Relaxed structures from a DFT study of these cases:
- bulk wurtzite Al0.67Sc0.33N; ordered alloy with zigzag chains of the rarer cation, stress-free
- bulk rock-salt TiN; stress-free
- a shorted capacitor of wurtzite Al0.67Sc0.33N (0001) between Ti-ended TiN(111) electrodes; 8 cation planes thick, ordered alloy with zigzag chains of the rarer cation, rock-salt TiN strained to fit the film, abrupt single-domain model

They can include metastable forms, forms that only their symmetry keeps from distorting, and reference structures, such as a clean host or a free molecule. Many lattices were held, and may come from another functional. Learned potentials proposed many of the starting structures, and made any amorphous part.

A periodic stack of film and electrode (32 Al, 71 N, 16 Sc and 32 Ti atoms), relaxed in r2SCAN+rVV10 with its third lattice vector free:
151
Lattice="5.6364 0 0 0 9.8101 0 0.2002 -4.9294 29.9703" pbc="T T T"
N 2.962 1.856 1.783
N 0.144 3.072 1.781
N 0.147 6.769 1.773
N 2.969 7.978 1.775
N 5.495 0.016 2.144
N 2.672 4.915 2.136
Sc 1.985 0.01 2.215
Sc 4.804 4.922 2.209
Al 1.888 6.615 2.448
Al 4.704 1.71 2.458
Al 1.884 3.219 2.457
Al 4.707 8.129 2.454
N 4.619 1.818 4.322
N 1.799 3.107 4.321
N 1.806 6.729 4.304
N 4.625 8.025 4.314
N 2.065 0.011 4.481
N 4.892 4.923 4.454
Sc 5.608 0.014 4.723
Sc 2.79 4.922 4.71
Al 2.849 1.681 4.904
Al 5.664 3.255 4.897
Al 0.039 6.593 4.896
Al 2.856 8.147 4.904
N 2.927 1.795 6.792
N 0.097 3.141 6.785
N 0.114 6.709 6.768
N 2.935 8.03 6.777
N 2.686 4.913 6.901
N 5.499 0.031 6.996
Sc 1.964 -0.004 7.25
Sc 4.761 4.935 7.241
Al 4.702 1.698 7.332
Al 1.888 3.254 7.337
Al 1.892 6.581 7.357
Al 4.709 8.14 7.369
N 1.811 3.113 9.212
N 1.826 6.672 9.234
N 4.655 8.03 9.249
N 2.06 -0.017 9.389
N 4.861 4.896 9.381
Sc 5.605 -0.021 9.749
Al 2.801 1.663 9.833
Al 5.687 3.269 9.827
Sc 2.786 4.904 9.784
Al 5.686 6.57 9.855
Al 2.864 8.111 9.855
N 2.923 -1.797 11.716
N 2.957 1.761 11.672
N 0.115 3.077 11.669
N 0.106 6.65 11.717
N 5.516 -0.026 11.839
N 2.7 4.882 11.893
Al 4.705 -1.712 12.345
Sc 1.972 -0.024 12.297
Al 4.717 1.651 12.344
Al 1.898 3.196 12.337
Sc 4.791 4.875 12.309
Al 1.885 6.568 12.358
N 4.632 -1.813 14.207
N 4.626 1.761 14.197
N 1.803 3.072 14.191
N 1.811 6.668 14.215
N 2.059 -0.03 14.391
N 4.881 4.874 14.402
Sc 5.591 -0.028 14.791
Sc 2.768 4.872 14.771
Al 2.86 -1.715 14.875
Al 2.856 1.653 14.873
Al 5.675 3.185 14.876
Al 5.677 6.565 14.876
N 2.926 -1.828 16.745
N 2.927 1.77 16.74
N 5.746 3.071 16.742
N 5.744 6.676 16.746
N 5.462 -0.028 16.836
N 2.642 4.875 16.82
Al 4.706 -1.686 17.395
Sc 1.93 -0.029 17.361
Al 4.706 1.627 17.4
Al 1.89 3.22 17.391
Sc 4.744 4.875 17.351
Al 1.89 6.53 17.391
Ti 4.794 -0.037 19.924
Ti 1.975 4.868 19.925
Ti 0.52 -2.503 19.963
Ti 3.349 -2.466 19.965
Ti 0.532 2.439 19.966
Ti 3.338 2.402 19.964
Ti 1.952 -0.033 20.12
Ti 4.77 4.871 20.118
N 1.935 -1.682 21.194
N 4.763 -1.662 21.178
N 0.527 0.798 21.188
N 3.378 0.785 21.19
N 1.944 3.243 21.179
N 4.754 3.223 21.194
N 0.559 5.69 21.189
N 3.346 5.703 21.187
Ti 1.946 -3.303 22.424
Ti 4.765 -3.292 22.434
Ti 3.363 -0.851 22.432
Ti 0.526 -0.847 22.43
Ti 1.947 1.613 22.434
Ti 4.764 1.602 22.424
Ti 0.544 4.055 22.431
Ti 3.345 4.058 22.43
N 0.535 -2.481 23.724
N 3.351 -2.485 23.73
N 1.945 -0.03 23.725
N 4.762 -0.029 23.717
N 0.533 2.42 23.73
N 3.353 2.424 23.724
N 1.944 4.876 23.717
N 4.763 4.875 23.725
Ti 1.937 -1.669 25.007
Ti 4.762 -1.657 25.019
Ti 0.525 0.777 25.018
Ti 3.359 0.784 25.019
Ti 1.944 3.249 25.018
Ti 4.755 3.237 25.006
Ti 0.541 5.689 25.019
Ti 3.343 5.683 25.019
N 4.752 -3.299 26.227
N 3.35 -0.817 26.244
N 1.934 1.606 26.225
N 0.532 4.088 26.244
N 1.959 -3.305 26.27
N 0.52 -0.859 26.26
N 4.778 1.599 26.269
N 3.338 4.046 26.26
Ti 0.527 -2.508 27.432
Ti 3.363 -2.419 27.435
Ti 1.928 -0.025 27.426
Ti 3.346 2.398 27.43
Ti 0.546 2.486 27.432
Ti 4.746 4.88 27.427
Ti 4.771 -0.028 27.504
Ti 1.952 4.878 27.504
N 4.742 -3.14 29.099
N 1.92 -1.797 29.074
N 1.926 1.765 29.095
N 4.74 3.111 29.07
N 4.989 -0.012 29.772
N 2.17 4.893 29.775
Sc 5.733 -4.916 29.916
Al 2.991 -3.252 29.894
Al 5.803 -1.683 29.895
Sc 2.914 -0.013 29.913
Al 5.809 1.655 29.888
Al 2.987 3.224 29.891
